PBEsol (partly with r²SCAN force constants) + T-matrix and Boltzmann transport run on zinc-blende GaSb, H_i, defects of charge -1 at 1 × 10²⁰ cm⁻³, no scattering by free electrons or holes (remark: the same calculation in r2SCAN missed its lab check on dopants that give free carriers; the defect's scattering is probably a little low; from a small supercell, whose images affect the defect strongly; the host's gap nearly or wholly closes in this functional) finished: lattice thermal conductivity κ_L at 300 K with the defect modeled as a massless force-constant perturbation = 14.9 W m-1 K-1
PBEsol (partly with r²SCAN force constants) + T-matrix and Boltzmann transport run on wurtzite GaN in #186, Co_Ga, direction-averaged, defect charge +2, carrier-phonon scattering not included (remark: the same calculation in r2SCAN missed its lab check on dopants that give free carriers; the defect's scattering is probably a little low; the change in the bonds probably reaches beyond the atoms calculated; from a small supercell, whose images affect the defect strongly) finished: lattice contribution to the thermal conductivity at 300 K with 1 × 10¹⁷ defects per cm³ = 224 W m-1 K-1, phononic thermal conductivity at 300 K with 1 × 10¹⁸ defects per cubic centimeter = 222 W m-1 K-1, lattice thermal conductivity κ_l (300 K, 1e19 defects/cm³) = 208 W m-1 K-1, lattice heat conductivity for 1 × 10²⁰ defects per cubic centimetre at 300 K = 151 W m-1 K-1, lattice part of the thermal conductivity at 300 K with 1 × 10²¹ defects per cm³ = 83.4 W m-1 K-1
PBEsol (partly with r²SCAN force constants) + T-matrix and Boltzmann transport run on zinc-blende SiC, Pb_C, q = +3, S = 3/2, without phonon–carrier scattering, n_def = 1×10²⁰ cm⁻³ (remark: the same calculation in r2SCAN missed its lab check on dopants that give free carriers; the defect's scattering is probably a little low; leaves out scattering by the defect's spin or reorientation; from a small supercell, whose images affect the defect strongly) finished: κ_lat at 300 K with boundary scattering (L = 20 nm) = 27.2 W m-1 K-1, κ_lat at 300 K with boundary scattering (L = 100 nm) = 57.5 W m-1 K-1, κ_lat at 300 K with boundary scattering (L = 1000 nm) = 92.3 W m-1 K-1
PBEsol (partly with r²SCAN force constants) + T-matrix and Boltzmann transport run on α-Ga2O3 in #167, Mg_i, q = +2, defect density 1×10²⁰ cm⁻³, without phonon-carrier scattering, orientational average (remark: the same calculation in r2SCAN missed its lab check on dopants that give free carriers; the defect's scattering is probably a little low) finished: κ_lat at 300 K with boundary scattering (L = 20 nm) = 4.86 W m-1 K-1, κ_lat at 300 K with boundary scattering (L = 100 nm) = 7.10 W m-1 K-1, κ_lat at 300 K with boundary scattering (L = 1000 nm) = 10.3 W m-1 K-1